Computed values

With Stillinger-Weber (force field), we obtain for Zn3Cd3S2Te3Se (Pm, no. 6) an arithmetic mean of the Voigt and Reuss shear moduli of 27.90 GPa, a Young's modulus E in the Hill approximation of 72.74 GPa, a highest Gamma-point phonon wavenumber of the calculated cell of 410.9 cm-1, an enthalpy of mixing ΔH_mix from the Pm end members Cd3Zn3S2Se4 and Cd3Zn3S2Te4 of -3.426 meV atom⁻¹, a Hill-averaged Poisson ratio of 0.303 and a v_L (polycrystal) of 4.257 km/s.
Calculations on Ta4Mo3Ir (Pmmm) with PET-OMat-S (machine-learned potential) yield an arithmetic mean of the Voigt and Reuss shear moduli of 88.99 GPa, a Young's modulus E in the Hill approximation of 237.1 GPa and a Hill-averaged Poisson ratio of 0.332.
With MACE-MPA-0 (machine-learned potential), we obtain for GaZn2AlNi3 (C2/m, no. 12) an arithmetic mean of the Voigt and Reuss shear moduli of 49.23 GPa, a Young's modulus E in the Hill approximation of 130.7 GPa, a highest Gamma-point phonon wavenumber of the calculated cell of 322.5 cm-1, an enthalpy of mixing ΔH_mix from the R-3m end members Ni3Zn3Ga and Ni3Al3Ga of -2.058 meV atom⁻¹, a Hill-averaged Poisson ratio of 0.327 and a v_L (polycrystal) of 5.196 km/s.
With GGA-PBEsol, we obtain for Al2InNAs2 (P3m1, no. 156) an arithmetic mean of the Voigt and Reuss shear moduli of 37.63 GPa, a Young's modulus E in the Hill approximation of 98.00 GPa, a C11 of 139.6 GPa, a C12 of 55.86 GPa, a C13 of 46.70 GPa and a C33 of 165.5 GPa.
Calculations on Cd2Au3AgO8 (P-1, no. 2) with MACE-MPA-0 (machine-learned potential) yield an arithmetic mean of the Voigt and Reuss shear moduli of 36.58 GPa, a Young's modulus E in the Hill approximation of 97.56 GPa, a highest Gamma-point phonon wavenumber of the calculated cell of 565.5 cm-1, an enthalpy of mixing ΔH_mix from the I41/a end members Ag2CdO4 and Au2CdO4 of -4.980 meV atom⁻¹, a Hill-averaged Poisson ratio of 0.334 and a v_L (polycrystal) of 3.957 km/s.
With MACE-MPA-0 (machine-learned potential), we obtain for Ir2Ta (Cmmm, no. 65) an arithmetic mean of the Voigt and Reuss shear moduli of 155.8 GPa, a Young's modulus E in the Hill approximation of 406.2 GPa, a Hill-averaged Poisson ratio of 0.303, a v_L (polycrystal) of 5.213 km/s, a S-wave velocity of the polycrystalline material of 2.769 km/s and a Debye temperature Θ_D from the average sound velocity of 370.3 K.
With PET-OMAD-S (machine-learned potential), we obtain for Al2LaBaGe2 (P-3m1, no. 164) an arithmetic mean of the Voigt and Reuss shear moduli of 30.87 GPa, a Young's modulus E in the Hill approximation of 77.69 GPa, a C11 of 100.4 GPa, a C12 of 43.67 GPa, a C13 of 33.13 GPa and a C33 of 71.62 GPa.
With rev-vdW-DF2, we obtain for GaIn3Te2S2 (Pm, no. 6) an arithmetic mean of the Voigt and Reuss shear moduli of 12.49 GPa, a Young's modulus E in the Hill approximation of 32.10 GPa, a highest Gamma-point phonon wavenumber of the calculated cell of 259.3 cm-1, an enthalpy of mixing ΔH_mix from the R3m end members Ga2TeS and In2TeS of 30.09 meV atom⁻¹ and a Hill-averaged Poisson ratio of 0.285.
With PET-MAD-S 1.6 (machine-learned potential), we obtain for Cd3PbSe3S (Cm, no. 8) an arithmetic mean of the Voigt and Reuss shear moduli of 10.91 GPa, a Young's modulus E in the Hill approximation of 29.45 GPa, a highest Gamma-point phonon wavenumber of the calculated cell of 284.8 cm-1, an enthalpy of mixing ΔH_mix from the Cm end members PbCd3S4 and PbCd3Se4 of -1.890 meV atom⁻¹, a Hill-averaged Poisson ratio of 0.350 and a v_L (polycrystal) of 2.838 km/s.
Calculations on ordered AlSb0.25P0.75 (P-43m, no. 215) with SOGGA11 yield an arithmetic mean of the Voigt and Reuss shear moduli of 34.43 GPa, a Young's modulus E in the Hill approximation of 90.04 GPa, an enthalpy of mixing ΔH_mix from the F-43m end members AlP and AlSb of 60.01 meV atom⁻¹, a Hill-averaged Poisson ratio of 0.308, a Vickers hardness predicted by an empirical model of 5.199 GPa and a v_L (polycrystal) of 6.438 km/s.
Calculations on Zr2Ta2NbFe (C2/m) with MACE-MPA-0 (machine-learned potential) yield an arithmetic mean of the Voigt and Reuss shear moduli of 51.48 GPa, a Young's modulus E in the Hill approximation of 137.9 GPa, a highest Gamma-point phonon wavenumber of the calculated cell of 156.5 cm-1, an enthalpy of mixing ΔH_mix from the R-3m end members Zr2Nb3Fe and Zr2Ta3Fe of 1.678 meV atom⁻¹, a Hill-averaged Poisson ratio of 0.339 and a v_L (polycrystal) of 4.522 km/s.
With PET-MAD-S 1.6 (machine-learned potential), we obtain for Al7In6 (R-3m, no. 166) an arithmetic mean of the Voigt and Reuss shear moduli of 10.01 GPa, a Young's modulus E in the Hill approximation of 28.37 GPa, a C11 of 76.42 GPa, a C12 of 54.69 GPa, a C13 of 44.72 GPa and a C33 of 73.55 GPa.
Calculations on ordered Si0.5Ge1.5C3 (Cm, no. 8) with MACE-MPA-0 (machine-learned potential) yield an arithmetic mean of the Voigt and Reuss shear moduli of 97.38 GPa, a Young's modulus E in the Hill approximation of 244.4 GPa, a highest Gamma-point phonon wavenumber of the calculated cell of 825.3 cm-1, an enthalpy of mixing ΔH_mix from the Cm end members Si2C3 and Ge2C3 of -9.125 meV atom⁻¹, a Hill-averaged Poisson ratio of 0.255 and a v_L (polycrystal) of 7.775 km/s.
Calculations on InAlGa2P3As (Cm, no. 8) with HSE yield an arithmetic mean of the Voigt and Reuss shear moduli of 46.89 GPa, a Young's modulus E in the Hill approximation of 117.4 GPa, an enthalpy of mixing ΔH_mix from the Cmm2 end members Ga2Al2P3As and Ga2In2P3As of 5.972 meV atom⁻¹, a Hill-averaged Poisson ratio of 0.252, a Vickers hardness predicted by an empirical model of 7.080 GPa and a v_L (polycrystal) of 5.807 km/s.
Calculations on AgHg2AlS4 (Ama2) with PET-OMat-S (machine-learned potential) yield an arithmetic mean of the Voigt and Reuss shear moduli of 10.68 GPa, a Young's modulus E in the Hill approximation of 29.62 GPa, a highest Gamma-point phonon wavenumber of the calculated cell of 395.6 cm-1, a Hill-averaged Poisson ratio of 0.387, a v_L (polycrystal) of 3.211 km/s and a S-wave velocity of the polycrystalline material of 1.377 km/s.
Calculations on CsK2Br3 (Immm) with GGA-PBEsol yield an arithmetic mean of the Voigt and Reuss shear moduli of 6.86 GPa, a Young's modulus E in the Hill approximation of 17.68 GPa, a Hill-averaged Poisson ratio of 0.289, a v_L (polycrystal) of 2.692 km/s and a S-wave velocity of the polycrystalline material of 1.468 km/s.
Calculations on Pd2NiFe2Mn2 (I4mm, no. 107) with MACE-MPA-0 (machine-learned potential) yield an arithmetic mean of the Voigt and Reuss shear moduli of 52.15 GPa, a Young's modulus E in the Hill approximation of 136.9 GPa, a highest Gamma-point phonon wavenumber of the calculated cell of 237.9 cm-1, a Hill-averaged Poisson ratio of 0.312, a v_L (polycrystal) of 4.578 km/s and a S-wave velocity of the polycrystalline material of 2.393 km/s.
Calculations on Rb2Li2SeTe (P4mm) with GGA-PBEsol yield an arithmetic mean of the Voigt and Reuss shear moduli of 12.75 GPa, a Young's modulus E in the Hill approximation of 31.99 GPa, a C11 of 42.44 GPa, a C12 of 9.43 GPa, a C13 of 14.73 GPa and a C33 of 33.13 GPa.
With PET-MAD-S 1.6 (machine-learned potential), we obtain for Al5Sc4Ba (P4/mmm, no. 123) an arithmetic mean of the Voigt and Reuss shear moduli of 36.30 GPa, a Young's modulus E in the Hill approximation of 90.57 GPa, a C11 of 72.72 GPa, a C12 of 50.29 GPa, a C13 of 50.95 GPa and a C33 of 92.22 GPa.
With PET-OMat-S (machine-learned potential), we obtain for BiAlS2 (P2/c, no. 13) an arithmetic mean of the Voigt and Reuss shear moduli of 23.15 GPa, a Young's modulus E in the Hill approximation of 62.48 GPa, a Hill-averaged Poisson ratio of 0.349, a v_L (polycrystal) of 4.242 km/s, a S-wave velocity of the polycrystalline material of 2.041 km/s and a Debye temperature Θ_D from the average sound velocity of 242.3 K.
Calculations on IrAsTe (Pmn2_1, no. 31) with PET-OMat-S+D3(BJ) (machine-learned potential) yield an arithmetic mean of the Voigt and Reuss shear moduli of 71.54 GPa, a Young's modulus E in the Hill approximation of 184.2 GPa, a Hill-averaged Poisson ratio of 0.288, a v_L (polycrystal) of 4.738 km/s, a S-wave velocity of the polycrystalline material of 2.587 km/s and a Debye temperature Θ_D from the average sound velocity of 314.1 K.
Calculations on PtPdCs4Te4 (C2/m, no. 12) with PET-OMAD-S (machine-learned potential) yield an arithmetic mean of the Voigt and Reuss shear moduli of 7.45 GPa, a Young's modulus E in the Hill approximation of 20.08 GPa, a highest Gamma-point phonon wavenumber of the calculated cell of 196.4 cm-1, an enthalpy of mixing ΔH_mix from the Immm end members Cs2PdTe2 and Cs2PtTe2 of -0.128 meV atom⁻¹, a Hill-averaged Poisson ratio of 0.348 and a v_L (polycrystal) of 2.304 km/s.
With r²SCAN+D3(BJ), we obtain for InSeS (Cm, no. 8) an arithmetic mean of the Voigt and Reuss shear moduli of 15.33 GPa, a Young's modulus E in the Hill approximation of 40.06 GPa, an enthalpy of mixing ΔH_mix from the C2/m end members InSe2 and InS2 of 14.58 meV atom⁻¹ and a Hill-averaged Poisson ratio of 0.307.
Calculations on Al2GaInSe6 (Cm, no. 8) with r²SCAN+D3(BJ) yield an arithmetic mean of the Voigt and Reuss shear moduli of 17.79 GPa, a Young's modulus E in the Hill approximation of 45.86 GPa, an enthalpy of mixing ΔH_mix from the Cmc21 end members InAlSe3 and GaAlSe3 of 4.904 meV atom⁻¹ and a Hill-averaged Poisson ratio of 0.289.
With GGA-PBEsol, we obtain for Cs2RbK2LiBi2 (R3m) an arithmetic mean of the Voigt and Reuss shear moduli of 5.90 GPa, a Young's modulus E in the Hill approximation of 15.11 GPa, a highest Gamma-point phonon wavenumber of the calculated cell of 421.8 cm-1, an enthalpy of mixing ΔH_mix from the R-3m end members Rb3K2LiBi2 and Cs3K2LiBi2 of -0.714 meV atom⁻¹, a Hill-averaged Poisson ratio of 0.280 and a v_L (polycrystal) of 2.136 km/s.
With MACE-MPA-0 (machine-learned potential), we obtain for Ga4GeSb2Te (I-42m, no. 121) an arithmetic mean of the Voigt and Reuss shear moduli of 23.49 GPa, a Young's modulus E in the Hill approximation of 60.57 GPa, a C11 of 67.40 GPa, a C12 of 38.99 GPa, a C13 of 37.84 GPa and a C33 of 66.50 GPa.
Calculations on SnNi2S4 (Fd-3m, no. 227) with PET-OMat-S (machine-learned potential) yield an arithmetic mean of the Voigt and Reuss shear moduli of 11.19 GPa, a Young's modulus E in the Hill approximation of 31.95 GPa, a C11 of 80.35 GPa, a C12 of 70.76 GPa, a C44 of 19.49 GPa and a highest Gamma-point phonon wavenumber of the calculated cell of 287.1 cm-1.
Calculations on TaLa2N3O (Immm, no. 71) with GGA-PBEsol yield an arithmetic mean of the Voigt and Reuss shear moduli of 95.90 GPa, a Young's modulus E in the Hill approximation of 246.5 GPa, a Hill-averaged Poisson ratio of 0.285, a v_L (polycrystal) of 6.160 km/s and a S-wave velocity of the polycrystalline material of 3.377 km/s.
Calculations on Nb3MoIr6Co6 (Imm2) with PET-OMat-S (machine-learned potential) yield an arithmetic mean of the Voigt and Reuss shear moduli of 132.6 GPa, a Young's modulus E in the Hill approximation of 339.1 GPa, a highest Gamma-point phonon wavenumber of the calculated cell of 270.0 cm-1, an enthalpy of mixing ΔH_mix from the P-6m2 end members Mo2Ir3Co3 and Nb2Ir3Co3 of -0.124 meV atom⁻¹, a Hill-averaged Poisson ratio of 0.278 and a v_L (polycrystal) of 5.510 km/s.
With PET-OMAD-S (machine-learned potential), we obtain for MoHfTi2C4 (C2/m, no. 12) an arithmetic mean of the Voigt and Reuss shear moduli of 156.3 GPa, a Young's modulus E in the Hill approximation of 387.7 GPa, a Hill-averaged Poisson ratio of 0.240, a v_L (polycrystal) of 7.436 km/s, a S-wave velocity of the polycrystalline material of 4.347 km/s and a Debye temperature Θ_D from the average sound velocity of 655.5 K.
With MACE-MPA-0 (machine-learned potential), we obtain for GaCo5BC (Imm2, no. 44) an arithmetic mean of the Voigt and Reuss shear moduli of 84.42 GPa, a Young's modulus E in the Hill approximation of 223.0 GPa, a highest Gamma-point phonon wavenumber of the calculated cell of 568.3 cm-1, an enthalpy of mixing ΔH_mix from the Immm end members Co5GaB2 and Co5GaC2 of -17.12 meV atom⁻¹, a Hill-averaged Poisson ratio of 0.321 and a v_L (polycrystal) of 6.183 km/s.
With SevenNet-l3i5 (machine-learned potential), we obtain for Ni2TaHf3 (Fmm2, no. 42) an arithmetic mean of the Voigt and Reuss shear moduli of 29.57 GPa, a Young's modulus E in the Hill approximation of 83.58 GPa, a Hill-averaged Poisson ratio of 0.413, a v_L (polycrystal) of 3.872 km/s, a S-wave velocity of the polycrystalline material of 1.488 km/s and a Debye temperature Θ_D from the average sound velocity of 194.3 K.